When an antiparallel bilayer of PtS2 sliding from AbC AcB to AbC BaC stacking (at -4% biaxial strain, sites lettered from the bottom, anions in capitals) is calculated with optB86b-vdW (remark: not checked against measurements; this method probably binds layers somewhat too strongly), the interlayer binding energy is 22.58 meV/Å², the sliding barrier is 18.40 meV per unit cell and the sliding barrier per area is 1.835 meV/Å².
When a bilayer of WSiGeN4 (N-Si-N-W-N-Ge-N from the bottom) sliding from AbBcBbA BaAcAaB to AbBcBbA CbBaBbC stacking (bottom-up stacking notation, uppercase anions) is calculated with rev-vdW-DF2 (remark: not checked against measurements; this method probably binds layers somewhat too strongly), the interlayer binding energy (in AbBcBbA BaAcAaB stacking) is 25.03 meV/Å², the sliding barrier (out of AbBcBbA BaAcAaB stacking) is 40.72 meV per unit cell, the sliding barrier per area (out of AbBcBbA BaAcAaB stacking) is 5.371 meV/Å² and the sliding barrier (out of AbBcBbA CbBaBbC stacking) is 0.80 meV per unit cell.
We ran rev-vdW-DF2 on a bilayer of ZrSSe (S-Zr-Se from the bottom) on GaSe sliding from AbbA BcA to AbbA CaB stacking (site order bottom to top, uppercase = anion, coherently strained layers) (remark: not checked against measurements; sensitive to the choice of valence shells) and found that its interlayer binding energy (in AbbA BcA stacking) is 17.28 meV/Å², its sliding barrier (out of AbbA BcA stacking) is 21.29 meV per unit cell, its sliding barrier per area (out of AbbA BcA stacking) is 1.750 meV/Å², its sliding barrier (out of AbbA CaB stacking) is 5.96 meV per unit cell and its peak interlayer shear stress (out of AbbA BcA stacking) is 339 MPa.
When α-In$_2$Se$_3$-structured In$_2$S$_3$ bilayer, back to back with the fourfold sides outermost, AbBcA BaCcB → AbBcA CbAaC sliding (biaxially strained by -2%, stacking written from the bottom layer up, anion sites capitalized) is calculated with rev-vdW-DF2 (remark: not checked against measurements; a layer's own planes slip at some shifts, so it may keep its form only by symmetry; this method probably binds layers somewhat too strongly), the interlayer binding energy is 16.74 meV/Å².
When an antiparallel MgCl$_2$/HfS$_2$ heterobilayer (MgCl$_2$ on top) sliding from AbC AcB to AbC BaC stacking (site order bottom to top, uppercase = anion, coherently strained layers) is calculated with rev-vdW-DF2 (remark: not checked against measurements; this method probably binds layers somewhat too strongly), the interlayer binding energy (in AbC AcB stacking) is 14.64 meV/Å², the sliding barrier (out of AbC AcB stacking) is 14.18 meV per unit cell, the sliding barrier per area (out of AbC AcB stacking) is 1.247 meV/Å² and the sliding barrier (out of AbC BaC stacking) is 6.98 meV per unit cell.
We ran optB86b-vdW on a 5-layer stack of WSe2 in AbA CaC BcB CbC BaB stacking (sites lettered from the bottom, anions in capitals) (remark: not checked against measurements; sensitive to the choice of valence shells) and found that its interlayer binding energy (per interface) is 24.98 meV/Å².
When a bilayer of H-WSeTe (Se-W-Te from the bottom) on H-WSeTe (Te-W-Se from the bottom) sliding from AbA BaB to AbA CbC stacking (bottom-up stacking notation, uppercase anions) is calculated with DFT-LDA (remark: not checked against measurements; the LDA lacks long-range dispersion), the interlayer binding energy (in AbA BaB stacking) is 13.75 meV/Å².
When a bilayer of GaSe-type Ga2SSe (Se-Ga-Ga-S from the bottom) on PtSe2 sliding from AbC AccA to AbC BaaB stacking (sites lettered from the bottom, anions in capitals, strained to a common lattice) is calculated with DFT-LDA (remark: not checked against measurements; the LDA lacks long-range dispersion), the interlayer binding energy (in AbC BaaB stacking) is 11.27 meV/Å².
We ran DFT-LDA on ZrSSe(Se-Zr-S)/PtSe$_2$ on sliding AbC AcB → AbC BaC, ZrSSe on top and its atoms listed from the bottom (site order bottom to top, uppercase = anion, coherently strained layers) (remark: not checked against measurements; rough, as the gap is nearly or fully closed; the LDA lacks long-range dispersion) and found that its interlayer binding energy (in AbC BaC stacking) is 14.67 meV/Å².